Simulation summary

Formula & Space group & Case & Functional & Result \\
\hline
LiTaO3 (lithium tantalate) & Cmcm & -3% biaxial strain in the (100) plane, other dimensions held & PET-OMAD-S (machine-learned potential) & energy relative to the unstrained structure 19.20 meV/atom; ⟨σ_∥⟩ (tension positive) -8.065 GPa \\
BaMoP2O8 & C2/m & +2% uniaxial strain along [001] & MACE-MPA-0 (machine-learned potential) & energy relative to the unstrained structure 1.559 meV/atom; uniaxial stress (+ tensile, − compressive) 1.729 GPa \\
SbFeSe3 & R3 & -1.6% uniaxial strain along [11-20] & SevenNet-0 (machine-learned potential) & energy relative to the unstrained structure 0.909 meV/atom; uniaxial stress (+ tensile, − compressive) -0.811 GPa \\
Ni3Ag3Sn2 & Pmm2 & -0.5% biaxial strain in the (010) plane & SevenNet-0 (machine-learned potential) & energy relative to the unstrained structure 0.215 meV/atom; ⟨σ_∥⟩ (tension positive) -0.413 GPa \\
Hf4Zr2C3N3 & Cm & +2.4% biaxial strain in the (010) plane, other dimensions held & MACE-MPA-0 (machine-learned potential) & energy relative to the unstrained structure 26.20 meV/atom; ⟨σ_∥⟩ (tension positive) 13.31 GPa \\
MoSSe & P-6m2 & +2% biaxial strain in the (0001) plane & PET-OMAD-S+D3(BJ) (machine-learned potential) & energy relative to the unstrained structure 11.00 meV/atom; ⟨σ_∥⟩ (tension positive) 4.893 GPa \\
MgZnO2 & P3m1 & -2% biaxial strain in the (10-10) plane & PET-OMAD-S+D3(BJ) (machine-learned potential) & energy relative to the unstrained structure 4.488 meV/atom; ⟨σ_∥⟩ (tension positive) -3.059 GPa \\
BaSrHf2O6 & Fm-3m & -2.4% biaxial strain in the (001) plane & PBE & energy relative to the unstrained structure 21.61 meV/atom; ⟨σ_∥⟩ (tension positive) -10.21 GPa \\
Al2PAs & R3m & +1.5% uniaxial strain along [0001] & PBE & energy relative to the unstrained structure 2.054 meV/atom; uniaxial stress (+ tensile, − compressive) 1.985 GPa \\
Co3Ni5Si8 & Pm & -1% uniaxial strain along [001] & SevenNet-l3i5 (machine-learned potential) & energy relative to the unstrained structure 0.258 meV/atom; uniaxial stress (+ tensile, − compressive) -0.668 GPa \\
beta-germanium nitride & P63/m & +1% biaxial strain in the (0001) plane & PET-OMAD-S (machine-learned potential) & energy relative to the unstrained structure 3.074 meV/atom; ⟨σ_∥⟩ (tension positive) 3.921 GPa \\
Li2CuTeS3I & Cm & +2% biaxial strain in the (010) plane & PET-OMat-S (machine-learned potential) & energy relative to the unstrained structure 3.094 meV/atom; ⟨σ_∥⟩ (tension positive) 0.977 GPa \\